First-principles data

Compound & Space group & System & Method & Remark & Formation enthalpy [eV] \\
\hline
Pd$_{3}$In$_{2}$S$_{2}$ & No. 166 & neutral indium-site vacancy (6-fold site), 28-atom supercell, elemental reference states & MS-B86bl & doubtful: it includes the strain energy of another functional's geometry & 1.3 \\
Ba$_{4}$AsSe$_{2}$ & No. 11 & neutral arsenic-site vacancy, 28-atom supercell, elemental reference states & r2SCAN & - & 3.9 \\
Pt$_{5}$Se$_{9}$Te & No. 1 & neutral platinum-on-selenium antisite defect (site 7 of 9), 30-atom supercell, elemental reference states & rVV10 & - & 1.0 \\
Sc$_{4}$GeAsTe$_{2}$ & No. 10 & neutral germanium-on-scandium antisite defect (next to 1 As, 2 Ge and 3 Te), 32-atom supercell, elemental reference states & r2SCAN & - & 2.9 \\
CsH$_{4}$AlO$_{2}$F$_{4}$ & No. 15 & neutral fluorine-site vacancy (site 1 of 2), 24-atom supercell, elemental reference states & HSE06 & doubtful: a label or description may not fit the structure that was computed & 6.7 \\
Ga$_{2}$Al$_{4}$P$_{3}$As$_{3}$ & No. 25 & neutral gallium-on-aluminum antisite defect (site 1 of 4), 24-atom supercell, elemental reference states & PET-MAD-S 1.6 (machine-learned potential) & - & 0.4 \\
Mg$_{2}$Cd$_{2}$S$_{3}$Te & No. 65 & neutral sulfur-site vacancy (next to 4 Cd and 2 Mg), 32-atom supercell, elemental reference states & r2SCAN & doubtful: it includes the strain energy of another functional's geometry & 2.9 \\
Sr7H12Br2 & P-6 & neutral Br vacancy (23-fold site), 63-atom cell, from the pure elements & PBEsol & doubtful: a label or description may not fit the structure that was computed & 4.0 \\
ZrTi2GeO8 & C222 & neutral Ti-on-Zr antisite, 72-atom cell, from the pure elements & PBEsol & doubtful: two programs disagree under PBEsol & 0.7 \\
Tl$_{2}$HgSiTe$_{4}$ & No. 121 & neutral hydrogen at an interstitial site, 32-atom supercell, elemental reference states & LDA & doubtful: it includes the strain energy of another functional's geometry & 0.5 \\
Zn4S3Te & Cm & neutral O interstitial, 32-atom cell, from the pure elements & rev-vdW-DF2 & doubtful: it includes the strain energy of another functional's geometry & -0.5 \\
Ca$_{2}$Ni$_{3}$GaGe$_{4}$ & No. 115 & neutral nickel-site vacancy (4-fold site), 30-atom supercell, elemental reference states & r2SCAN & - & 0.6 \\
GeAl$_{2}$O$_{4}$ & No. 40 & neutral aluminum-on-germanium antisite defect, 42-atom supercell, elemental reference states & r2SCAN & - & -1.5 \\
W2MoSe2Te4 & P-6m2 & neutral Se-on-Mo antisite, 36-atom cell, from the pure elements & PET-OMat-S (machine-learned potential) & doubtful: it includes the strain energy of another functional's geometry & 3.9 \\
Hf6SiBi2 & P31m & neutral Hf vacancy (11-fold site), 27-atom cell, from the pure elements & OFR2 & doubtful: it includes the strain energy of another functional's geometry & 1.3 \\
Rb$_{2}$CoI$_{4}$ & No. 11 & neutral iodine-site vacancy (site 1 of 3), 28-atom supercell, elemental reference states & rSCAN & doubtful: it includes the strain energy of another functional's geometry & 2.3 \\